r²SCAN predicts that Pt9Cu2Zn (P4/mmm, #123) has a CIELAB lightness of 87, a CIELAB a* of 1, a CIE b* of 3 and a chroma (C*ab) of 3.